Ti (space group P6_3/mmc), free-standing [2-1-10] nanowire (d = 1.16 nm), 18 atoms per repeat
functional: PBEsol on rescaled r2SCAN geometries
remark: partly reconstructed from the ideal cut; a lower magnetic state may have been missed; another spin state competes
maximum atomic magnetic moment: 0.79 Bohr magnetons
min. on-site moment μ_min (negative if antiparallel to μ_max): -0.59 Bohr magnetons
summed site magnetic moments Σm_i per 18-atom cell: 1.50 Bohr magnetons